{"formula": "the gas-phase dissociative electron attachment e⁻ + FeOF → FeO + F⁻", "xc": "ωB97M-V//ωB97X-D3(BJ)", "remark": "not checked against measurements; a ground state's spin is unsure", "0 K thermochemical threshold energy [eV]": 1.58}
{"formula": "the gas-phase dissociative ionization e⁻ + CrO2F2 → CrOF2 + O⁺ + 2 e⁻", "xc": "ωB97M-V//ωB97X-D3(BJ)", "remark": "not checked against measurements; unsure, as CCSD(T) disagrees; the double hybrid and the other functionals disagree", "0 K thermochemical threshold energy [eV]": 17.22}
{"formula": "formation of the Hf(OH)3⁺/F⁻ ion pair in electron collisions with free HfF(OH)3 molecules", "xc": "r2SCAN-D4//ωB97X-D3(BJ)", "remark": "not checked against measurements", "0 K thermochemical threshold energy [eV]": 10.06}
{"formula": "gas-phase electron-impact dissociative ionization CHCl2I + e⁻ → I⁺ + CHCl2 + 2e⁻", "xc": "ωB97M-V//ωB97X-D3(BJ)", "0 K thermochemical threshold energy [eV]": 12.12}
{"formula": "gas-phase dissociative electron attachment e⁻ + BMe2(OtBu) → BMe(OtBu)⁻ + CH3", "xc": "ωB97M-V//ωB97X-D3(BJ)", "remark": "not checked against measurements", "0 K thermochemical threshold energy [eV]": 4.17}
{"formula": "gas-phase dissociative ionization e⁻ + VCl3(OEt) → VCl3 + OEt⁺ (rearranged) + 2 e⁻", "xc": "B2GP-PLYP-D3(BJ)//ωB97X-D3(BJ)", "remark": "not checked against measurements", "0 K thermochemical threshold energy [eV]": 9.94}
{"formula": "formation of the CrOF2⁺/F⁻ ion pair in electron collisions with free CrOF3 molecules", "xc": "B2GP-PLYP-D3(BJ)//ωB97X-D3(BJ)", "remark": "not checked against measurements; the double hybrid and the other functionals disagree; spin-contaminated", "0 K thermochemical threshold energy [eV]": 9.88}
{"formula": "the gas-phase dissociative ionization e⁻ + GeF3(OH) → GeF3 + OH⁺ + 2 e⁻", "xc": "ωB97M-V//ωB97X-D3(BJ)", "remark": "not checked against measurements", "0 K thermochemical threshold energy [eV]": 17.31}
{"formula": "AuCl⁻ + PH3 channel of dissociative attachment to AuCl(PH3) in the gas phase", "xc": "ωB97M-V//ωB97X-D3(BJ)", "remark": "not checked against measurements", "0 K thermochemical threshold energy [eV]": 0.24}
{"formula": "dissociative attachment process e + MoCl(NH2) → Cl + Mo(NH2)⁻ in the gas phase", "xc": "r2SCAN-D4//ωB97X-D3(BJ)", "remark": "not checked against measurements", "0 K thermochemical threshold energy [eV]": 4.06}
{"formula": "gas-phase ion-pair formation e⁻ + CoEt(CO)3 → Co(CO)3⁻ + C2H5⁺ + e⁻", "xc": "r2SCAN-D4//ωB97X-D3(BJ)", "remark": "not checked against measurements; the double hybrid and the other functionals disagree", "0 K thermochemical threshold energy [eV]": 8.12}
{"formula": "formation of the Si(OH)2⁺/H⁻ ion pair in electron collisions with free SiH(OH)2 molecules", "xc": "ωB97M-V//ωB97X-D3(BJ)", "remark": "not checked against measurements", "0 K thermochemical threshold energy [eV]": 9.91}
{"formula": "gas-phase electron-impact dissociative ionization CHFClBr + e⁻ → F⁺ + CHClBr + 2e⁻", "xc": "PBE0-D3(BJ)//ωB97X-D3(BJ)", "0 K thermochemical threshold energy [eV]": 21.90}
{"formula": "gas-phase dissociative electron attachment e⁻ + HNEtMe → CH3NHCHCH3⁻ + H", "case": "parent molecule: ethylmethylamine", "xc": "B2GP-PLYP-D3(BJ)//ωB97X-D3(BJ)", "remark": "not checked against measurements", "0 K thermochemical threshold energy [eV]": 4.25}
{"formula": "dissociative attachment process e + AsOF3 → O + AsF3⁻ in the gas phase", "xc": "PBE0-D3(BJ)//ωB97X-D3(BJ)", "remark": "not checked against measurements", "0 K thermochemical threshold energy [eV]": 1.96}
{"formula": "gas-phase ion-pair formation e⁻ + Si(NEtMe)(OMe)3 → Si(OMe)3⁻ + NEtMe⁺ (rearranged) + e⁻", "xc": "r2SCAN-D4//ωB97X-D3(BJ)", "remark": "not checked against measurements", "0 K thermochemical threshold energy [eV]": 8.12}